Simulation summary

- tetragonal P42/nmc phase of Hf0.5Zr0.5O2 with Ge on 3.12% of the cation sublattice and charge-uncompensated vacancies on 1.56% of the O sublattice, fully relaxed Zr16Hf15GeO63 supercell, one special quasi-random structure: DFT-HSE06 (remark: not checked against measurements; the tetragonal cell is distorted, and is tetragonal only on average) one third of the trace of the optical dielectric tensor 4.62
- tetragonal (P42/nmc) Hf0.5Zr0.5O2:Sr with Sr at a cation-site fraction of 9.38% and compensating V_O at an O-site fraction of 4.69%, fully relaxed Zr15Hf14Sr3O61 supercell, one special quasi-random structure: DFT-PBEsol (remark: not checked against measurements; the tetragonal cell is distorted, and is tetragonal only on average; the cell is held, and may deform if free; nearer to cubic than to tetragonal) one third of the trace of the optical dielectric tensor 5.19
- aluminum and tantalum co-doped Hf0.5Zr0.5O2, monoclinic P21/c polymorph, 3.12% and 3.12% of cation sites respectively, fully relaxed Hf15Zr15AlTaO64 supercell, one special quasi-random structure: DFT-PBEsol (remark: not checked against measurements) one third of the trace of the optical dielectric tensor 5.12
- monoclinic Hf0.5Zr0.5O2 of space group P21/c doped with Y (6.25% of cation sites) and Ga (6.25% of cation sites), compensated by vacancies on 3.12% of O sites, fully relaxed Hf14Zr14Y2Ga2O62 supercell, one special quasi-random structure: DFT (LDA) (remark: not checked against measurements) one third of the trace of the optical dielectric tensor 4.98
- Pca21-phase HfO2 doped with 12.5% La and 6.25% Ti (cation-site basis) and containing 3.12% compensating O vacancies (O-site basis), fully relaxed Hf26La4Ti2O62 supercell, one special quasi-random structure: DFT-PBEsol (remark: not checked against measurements; the polar phase is strongly distorted) one third of the trace of the optical dielectric tensor 5.16
- t-phase HfO2 (space group P42/nmc) with 3.12 cation% Lu and 3.12 cation% Nb, fully relaxed Hf30LuNbO64 supercell, one special quasi-random structure: r2SCAN+rVV10 (remark: not checked against measurements) one third of the trace of the optical dielectric tensor 4.79
- polar Pca2₁ phase of Hf0.5Zr0.5O2 with 12.5 cat.% Sc and 12.5 cat.% Nb, fully relaxed Hf12Zr12Sc4Nb4O64 supercell, one special quasi-random structure: DFT-PBEsol (remark: not checked against measurements) one third of the trace of the optical dielectric tensor 5.55
- Pca2₁ Hf0.5Zr0.5O2 with 6.25% Cr on cation sites, compensated by vacancies on 1.56% of O sites, fully relaxed Hf15Zr15Cr2O63 supercell, one special quasi-random structure: DFT-PBEsol (remark: not checked against measurements) one third of the trace of the optical dielectric tensor 5.42
- tetragonal P42/nmc phase of HfO2 with Si on 3.12% of the cation sublattice and charge-uncompensated vacancies on 1.56% of the O sublattice, fully relaxed Hf31SiO63 supercell, one special quasi-random structure: DFT-PBEsol (remark: not checked against measurements; the cell is held, and may deform if free) one third of the trace of the optical dielectric tensor 5.30
- t-phase ZrO2 (space group P42/nmc) with 12.5 cation% Gd and 12.5 cation% Nb, fully relaxed Zr24Gd4Nb4O64 supercell, one special quasi-random structure: r2SCAN+rVV10 (remark: not checked against measurements) one third of the trace of the optical dielectric tensor 5.10
- P21/c ZrO2 with 6.25% of the cations replaced by Nd, charge-balanced by O vacancies at 1.56% site concentration, fully relaxed Zr30Nd2O63 supercell, one special quasi-random structure: DFT-PBEsol (remark: not checked against measurements) one third of the trace of the optical dielectric tensor 5.25
- tetragonal (P42/nmc) Hf0.5Zr0.5O2:Ba with Ba at a cation-site fraction of 3.12% and compensating V_O at an O-site fraction of 1.56%, ε_xx = ε_yy = +1% referred to the polar phase's (001) plane, this phase's own lowest-energy orientation, one SQS realization, Zr16Hf15BaO63: DFT-PBEsol (remark: not checked against measurements; the tetragonal cell is distorted, and is tetragonal only on average) one third of the trace of the optical dielectric tensor 5.25
- Pca2₁ Hf0.5Zr0.5O2 with 12.5% Nd on cation sites, compensated by vacancies on 3.12% of O sites, fully relaxed Hf14Zr14Nd4O62 supercell, one special quasi-random structure: r2SCAN+rVV10 (remark: not checked against measurements) one third of the trace of the optical dielectric tensor 4.78
- C-doped tetragonal HfO2 (P42/nmc) with 6.25% of the cation sites substituted, fully relaxed Hf30C2O64 supercell, one special quasi-random structure: DFT-r2SCAN (remark: not checked against measurements; the tetragonal cell is distorted, and is tetragonal only on average; the cell is held, and may deform if free) one third of the trace of the optical dielectric tensor 4.58
- polar Pca2₁ phase of HfO2 with 6.25 cat.% La and 6.25 cat.% Nb, fully relaxed Hf28La2Nb2O64 supercell, one special quasi-random structure: DFT-HSE06 (remark: not checked against measurements) one third of the trace of the optical dielectric tensor 4.50
- polar orthorhombic (Pca21) ZrO2 with Sr on 6.25% of the cation sites and compensating vacancies on 3.12% of the O sites, with the dopants filling adjacent cation planes in turn, normal to the polar phase's c axis, stress-free, Zr30Sr2O62 cell: DFT-PBEsol (remark: not checked against measurements) one third of the trace of the optical dielectric tensor 5.36